According to DFT-PBEsol, the band of the umbrella of CH3 bonded to N (2 modes per cell) at the reacting site before the step O-H* + (O)2Hf(NEtMe)2* → (O)3Hf(NEtMe)* + HNEtMe (earlier: Hf(NEtMe)4 binds at O-H and loses NEtMe as HNEtMe, then the grafted group loses NEtMe as HNEtMe to another O-H) on amorphous SiO2 with 4.1 OH per nm² (1.5 nm² cell) (remark: such values missed their lab check in r2SCAN+rVV10; one small patch, and a learned potential made the glass) has a harmonic wavenumber (intensity-weighted mean) of 1374 cm-1.